Computed values

When the (010) surface of SnY$_2$Sb (Cmcm) is calculated with r2SCAN+rVV10, the surface formation energy is 0.80 J m-2.

When the (110) surface of VBiPbO$_5$ (C2/m) is calculated with r2SCAN meta-GGA, the surface formation energy is 0.34 J m-2.

We ran r2SCAN meta-GGA on the (010) surface of Ga$_4$Ti$_3$Hf$_2$ (P2$_1$/c) and found that its surface formation energy is 2.06 J m-2.

When the (001) surface of CdPd$_6$Ta (P4/mmm) is calculated with r2SCAN meta-GGA, the surface formation energy is 1.34 J m-2.

When the (110) surface of beta-NaFeO2-type GaLiS$_2$ is calculated with r2SCAN+rVV10, the surface formation energy is 0.68 J m-2.

We ran r2SCAN meta-GGA on the (001) surface of HgAg$_2$SiSe$_4$ (I$\bar{4}$2m) (remark: may be polar) and found that its surface formation energy is 0.90 J m-2.

When the (110) surface of ordered Ta$_{0.5}$Nb$_{0.5}$Tc (Fm$\bar{3}$m) is calculated with r2SCAN meta-GGA, the surface formation energy is 3.08 J m-2.

We ran r2SCAN meta-GGA on the (011) surface of orthorhombic Mo$_2$ZrO$_8$ and found that its surface formation energy is 0.44 J m-2.

We ran r2SCAN meta-GGA on the (10$\bar{2}$) surface of RuZnLaSrO$_6$ (Pc) (remark: may be polar) and found that its surface formation energy is 1.30 J m-2.

When the (10$\bar{1}$) surface of Cd$_2$Hf$_4$O (C2/m) is calculated with r2SCAN meta-GGA, the surface formation energy is 1.47 J m-2.

We ran r2SCAN meta-GGA on the (01-12) surface of Mn4Co5Ga (R-3m) and found that its surface formation energy is 2.34 J m-2.

When the (111) surface of Cu7Ag (Fm-3m) is calculated with r2SCAN meta-GGA, the surface formation energy is 1.39 J m-2.

When the (120) surface of SbS (P2$_1$/c) is calculated with r2SCAN+rVV10, the surface formation energy is 0.21 J m-2.

When the (10$\bar{1}$7) surface of Ni$_2$LaSi (R$\bar{3}$m) (no spin) is calculated with r2SCAN meta-GGA, the surface formation energy is 1.41 J m-2.

We ran r2SCAN meta-GGA on the (001) surface of HfTa2Si6 (C222) and found that its surface formation energy is 2.33 J m-2.

We ran r2SCAN meta-GGA on the (100) surface of Ga$_9$Cu$_5$Se$_{16}$ (P$\bar{4}$m2) (remark: may be polar) and found that its surface formation energy is 0.54 J m-2.

When the (011) surface of Sc5SbSe4 (Immm) is calculated with r2SCAN meta-GGA, the surface formation energy is 0.66 J m-2.

When the (112) surface of Fe$_2$MoB$_4$ (Immm) is calculated with r2SCAN meta-GGA, the surface formation energy is 2.02 J m-2.

When the (111) surface of Ti4Zn2N (Fd-3m) is calculated with r2SCAN meta-GGA, the surface formation energy is 2.00 J m-2.

When the (100) surface of ordered ZnTe$_{0.2}$Se$_{0.8}$ (I$\bar{4}$) is calculated with r2SCAN meta-GGA, the surface formation energy is 0.51 J m-2.

When the (10$\bar{1}$0) surface of PbKP (P6$_3$mc) is calculated with r2SCAN+rVV10, the surface formation energy is 0.56 J m-2.

We ran r2SCAN meta-GGA on the (10$\bar{1}$1) surface of Ru$_3$ThB$_2$ (P6/mmm) and found that its surface formation energy is 2.09 J m-2.

When the (001) surface of Cu$_2$PdHf (Pmmn) is calculated with r2SCAN meta-GGA, the surface formation energy is 1.80 J m-2.

When the (13$\bar{1}$) surface of LiGe$_2$As$_3$ (Cc) is calculated with r2SCAN+rVV10 (remark: may be polar), the surface formation energy is 0.72 J m-2.

When the (10$\bar{1}$) surface of Na$_2$Te$_4$O$_9$ (P$\bar{1}$) is calculated with r2SCAN meta-GGA, the surface formation energy is 0.31 J m-2.

We ran r2SCAN meta-GGA on the (041) surface of Pb$_5$HgTh$_2$ (Pbam) and found that its surface formation energy is 0.57 J m-2.

We ran r2SCAN meta-GGA on the (112) surface of SnHgCuAgS$_4$ (I$\bar{4}$) and found that its surface formation energy is 0.47 J m-2.

When the (221) surface of Ni$_4$YGe$_2$ (P4$_2$/mnm) (no spin) is calculated with r2SCAN meta-GGA, the surface formation energy is 1.61 J m-2.

When the (11$\bar{2}$0) surface of GaRh$_2$Ge$_2$ (P$\bar{3}$m1) is calculated with r2SCAN meta-GGA, the surface formation energy is 1.05 J m-2.

We ran r2SCAN meta-GGA on the (110) surface of Ag16BiAl15Se8S24 (P1) and found that its surface formation energy is 0.50 J m-2.

When the (150) surface of BeSr$_2$P$_2$ (Cmc2$_1$) is calculated with r2SCAN meta-GGA, the surface formation energy is 0.70 J m-2.

We ran r2SCAN meta-GGA on the (100) surface of Ca3Ag3In8 (Immm) and found that its surface formation energy is 0.75 J m-2.